Simulation summary

SevenNet-l3i5 (machine-learned potential) predicts that BaLaRu2O6 in Fm-3m has a formation energy of -1.84 eV atom⁻¹.

optB88-vdW predicts that BaPbTi2O6 in P4/mmm (at 10 GPa) has an average volume per atom of 12.1 Å³/atom.

PET-OMat-S+D3(BJ) (machine-learned potential) gives rhombohedral Ag<sub>3</sub>SbSe<sub>3</sub> in R3c, No. 161 an average volume per atom of 23.0 Å³/atom.

PET-OMAD-S+D3(BJ) (machine-learned potential) gives Sr2HgB2O6 in R-3m (-3% biaxial strain in the (0001) plane, other dimensions held) a strain energy of 23.35 meV per atom and an average in-plane stress (tensile positive) of -10.66 GPa.